Simulation summary

r2SCAN gives interstitial F in a non-crystalline In-Ga-Zn mixed oxide (In:Ga:Zn = 2:3:1 by moles of metal) (averaged over sites) (remark: a learned potential made the glass; not checked against measurements; a lower hop is often missed; one hop doesn't show how mobile it is) a lowest barrier to a single site-to-site hop of F, q = -1 of 1.10 eV. PBEsol on HSE06 geometries gives Pt on Ti's site in rutile TiO2 (P42/mnm) (charge +1, spin 1/2, about C1 symmetry, nucleus: Ti with 6 O at 1.82 to 2.12 Å, 2.12 Å from the atom with the most spin) a N↑ − N↓ in the atom's Voronoi cell of -0.007 electrons. r2SCAN gives N incorporated on the S sublattice in sphalerite (zinc sulphide) (charge -1, atom: S with 4 Zn at 2.32 to 2.42 Å, 3.7 Å from the defect) a S Bader charge q (ground state) of -0.95 e and a S Bader charge variation ΔQ with respect to the perfect lattice of 0.00 e. PBEsol predicts that diffusion of the pair of substitutional As and a vacancy on Si sites along the coherent interface of C54 TiSi2(001) with O-terminated α-quartz SiO2(0001) (surface cells 1:1, twist θ = 0.1°, ε(SiO₂) = -2.9% and -3.4%, a < b < c) (remark: the same calculation in r2SCAN missed its lab check; an idealized interface) has an E_seg relative to the same defect in bulk TiSi₂ (negative = bound) of -2.57 eV. r2SCAN predicts that an aluminum arsenide(111) slab (F4̄3m) (19.7 Å slab with stepped termination, surface cell a = 8.03 Å, b = 8.03 Å, γ = 60°, one of its two surfaces, Al site at depth 2.45 Å from the outermost atom) (remark: may depend on the slab's thickness) has a q_Bader of 2.00 e and a d_min(Al-As) of 2.452 Å. PBEsol predicts that 3-atom tin cluster on an unsupported MoS₂ monolayer with one out of 16 upper-layer S atoms missing (lowest-energy structure found, unreacted with the surface) (remark: the same calculation in r2SCAN+rVV10 missed its lab check; the program warned about an electronic state; the flat form isn't level) has an E_b/n relative to isolated gas-phase atoms (positive = bound) of 3.17 eV. vdW-DF2 gives SiH2(NHtBu)2 adsorbed on W(110), with half a layer of O in threefold hollows (2×1) (coverage 0.59 per nm², reacted: split into SiC8H21N2 (on O) and H (on W), 1 Si-H bond opened) (remark: not checked against measurements; other products may be lower) a reactive adsorption energy relative to the gas-phase molecule (negative = exothermic) of -1.46 eV. r2SCAN+rVV10 on rev-vdW-DF2 geometries gives an ordered monolayer of the alkene C14H28 (C-H* + R-CH=CH2 → C-CH2CH2R*, R = dodecyl) on H-terminated diamond(111), with one H on each top C atom (molecular coverage 4.56 nm⁻², 1 per periodic cell) (remark: this kind of calculation missed its lab check; such changes were mostly too negative) a ΔΦ (vacuum level shift, no band bending) of -0.40 eV. ωB97M-V//ωB97X-D3(BJ) predicts that the gas-phase ion-pair formation e⁻ + HfCl3(hmds) → HfCl3⁻ + hmds⁺ (rearranged) + e⁻ (hmds: bis(trimethylsilyl)amido) (remark: not checked against measurements) has an E_th (thermochemical, 0 K) of 9.29 eV. PBEsol on HSE06 geometries gives the Si–Sr complex (Si_{Hf}–Sr_{Hf}) in monoclinic hafnia (P2₁/c) (charge -1, spin 1/2, about C1 symmetry, nucleus: O with 3 Hf at 2.05 to 2.12 Å, 2.68 Å from the atom with the most spin) (remark: this charge is never the stable one) an isotropic hyperfine interaction with the oxygen-17 nucleus of -3.82 MHz, an electron–nuclear dipolar coupling constant T for ¹⁷O (A∥ = A_iso + 2T) of -4.17 MHz, an eQV_zz/h at the ¹⁷O nucleus of -0.51 MHz and a N↑ − N↓ in the atom's Voronoi cell of 0.025 electrons. r2SCAN gives an O atom (bonded to 1 In and 2 Ga; 3.81 Å from the defect) at interstitial H (charge -1; as H on metal; nearest metals In at 1.8 Å, Ga at 2.3 Å, Ga at 2.5 Å, In at 3.0 Å and In at 3.1 Å) in amorphous In-Ga-O with In:Ga = 1:2 (remark: such values missed their lab check; a learned potential made the glass; usually not the lowest form at this charge) an electric quadrupole coupling constant C_Q of the O-17 nucleus of -5.43 MHz and an EFG asymmetry parameter η of 0.84. HSE06 on r2SCAN geometries predicts that a Zn atom (neighbours O at 1.86 and 2.00 Å; H at 1.64 Å; nearest metal Ga at 2.74 Å; 1.59 Å from the defect) at an O vacancy holding one H (charge 0; as H on metal; the missing O was bonded to 2 Ga and 1 Zn; nearest metals Zn at 1.6 Å, Ga at 1.9 Å, Ga at 2.7 Å, Zn at 2.8 Å and Zn at 3.6 Å) in low-density a-InGaZnO₄ (ρ = 5.24 g/cm³) (remark: a learned potential made the glass; this form is never the stable one in HSE06) has a s-orbital spin population in the atom's PAW sphere of 0.004 electrons, an atomic p spin population (PAW sphere) of 0.039 electrons and a d-projected spin population within the atomic PAW sphere of 0.018 electrons. RPBE on r2SCAN geometries predicts that Al interstitial in a-TiB₂ (relaxed from the largest voids, site-averaged) (remark: the same calculation in r2SCAN missed its lab check; a learned potential made the glass; the glass settled further at some sites; an estimate, as the glass settled further at some sites; other atoms move most in some hops; single hops understate the barrier to diffusion) has an E_sol at the saddle point of the easiest hop, referenced to bulk Al of 2.21 eV. r2SCAN+rVV10//rev-vdW-DF2 predicts that atomic Co adsorbed on Co/Si-terminated CoSi(100) precovered with 12.8 Si per nm² (simulation cell of 1.17 nm² in the surface plane) (remark: the same calculation in rev-vdW-DF2 missed its lab check on clean surfaces; the surface itself rearranges; the energy of spin polarization is rev-vdW-DF2's; the slab's lower magnetic state isn't used) has an adsorption energy difference from the bare surface (positive if weaker) of -1.62 eV. binary-encounter-Bethe (BEB) theory on G0W0 levels//ωB97X-D3(BJ) gives gaseous SiMe3(CH2Ph) (name: (benzyl)trimethylsilane) (remark: not checked against measurements) a total electron ionization cross section at 10 eV of 0.474 Å², a total electron ionization cross section at 12 eV of 1.62 Å², a total electron ionization cross section at 15 eV of 4.85 Å², a total electron ionization cross section at 20 eV of 11.9 Å², a total electron ionization cross section at 30 eV of 21.7 Å² and a total electron ionization cross section at 50 eV of 29.2 Å². rev-vdW-DF2 gives an ordered monolayer of the thiol C4H10S (R-SH → RS* + H*, R = butyl, H* on a surface anion) on clean hexagonal La₂O₃(0001) (remark: this kind of calculation missed its lab check; at one density or more, includes a rearrangement of the surface) a most favourable monolayer density in terms of energy per molecule (of 2.99, 3.74 and 4.99) of 3.74 molecules/nm². r2SCAN+rVV10 predicts that the band of the Si-H stretch of SiH bonded to Ge and two Si (one mode per cell) beside the reacting site before the step SiHCl3(g) → SiHCl2* + Cl* (at two bonded surface atoms (bare Ge and bare Ge)) on otherwise H-covered Si(110) (1.3 nm² cell) (remark: not checked against measurements) has an out-of-plane IR intensity per cell of 11 km/mol. LAK on r2SCAN geometries gives the 90 O atoms in amorphous Ga-Zn-O with Ga:Zn = 1:1 (sample 6, generated by quenching, no defect introduced) (remark: such values missed their lab check; a learned potential made the glass) an average magnitude of the ¹⁷O quadrupole coupling constant C_Q over all O atoms of 4.05 MHz, a mean oxygen-17 quadrupolar coupling magnitude C_Q for the 66 atoms with 3 metal nearest neighbours of 4.59 MHz and a mean oxygen-17 quadrupolar coupling magnitude C_Q for the 24 atoms with 4 metal nearest neighbours of 2.59 MHz. r2SCAN+rVV10 predicts that the reaction C3H7* → H* + C3H6(g) (β-hydride elimination; the group's β H atom goes to the Ge atom that bore the alkyl) at the two atoms of one dimer (Ge-C3H7 and Ge-H) on otherwise H-passivated Ge(001)-2×1 surface (2.56 nm² slab cell) (remark: not checked against measurements) has an E_act of 3.19 eV and a backward barrier from the adsorbed products of 1.95 eV. optB88-vdW//rev-vdW-DF2 predicts that the reaction RhCp(CO)2* → Rh(CO)2* + (Cp)* on Rh(211) precovered with 11.2 H per nm² (simulation cell of 1.78 nm² in the surface plane) (remark: the same calculation in rev-vdW-DF2 missed its lab check on clean surfaces' barriers; an adsorbate's ring lies on the surface, and has nearly left its metal; only an estimate, as no saddle converged) has an energy barrier for the surface reaction from the adsorbed initial state of 0.61 eV. r2SCAN gives Cd incorporated on the Al sublattice in Ti₂AlN (P6₃/mmc) a q_Bader(Cd) of -1.18 e, a Cd site moment, m(Cd) of 0 μB, a defect relaxation volume of 5.0 Å^3, a d_min(Cd-Ti) of 2.86 Å and a d_min(Cd-Al) of 2.99 Å. binary-encounter-Bethe (BEB) theory on G0W0 levels//ωB97X-D3(BJ) gives gaseous Rh(thd)(CO) (name: carbonyl(2,2,6,6-tetramethyl-3,5-heptanedionato)rhodium) (remark: not checked against measurements) a total electron ionization cross section at 8 eV of 0.0749 Å², a total electron ionization cross section at 10 eV of 1.07 Å², a total electron ionization cross section at 12 eV of 2.60 Å², a total electron ionization cross section at 15 eV of 6.70 Å², a total electron ionization cross section at 20 eV of 15.9 Å² and a total electron ionization cross section at 30 eV of 29.4 Å². rev-vdW-DF2 predicts that the band of the Si-H stretch of SiH bonded to Ge and two Si (one mode per cell) at the reacting site before the step H* + H* → H2(g) (at the two atoms of one dimer (Si-H and Si-H)) on otherwise clean Si0.75Ge0.25(001)-2×1 (2.4 nm² cell) has a band position (harmonic approximation) of 2079 cm-1. DD-PBE0 on HSE06 geometries predicts that Ti incorporated on the Zr sublattice in m-zirconium dioxide (charge -1, spin 1/2, about C1 symmetry, nucleus: O with 3 Zr at 2.13 to 2.23 Å and 1 Ti at 2.18 Å, 2.18 Å from the atom with the most spin) has an isotropic hyperfine interaction with the oxygen-17 nucleus of 1.56 MHz, an electron–nuclear dipolar coupling constant T for ¹⁷O (A∥ = A_iso + 2T) of -2.10 MHz and a N↑ − N↓ in the atom's Voronoi cell of 0.015 electrons.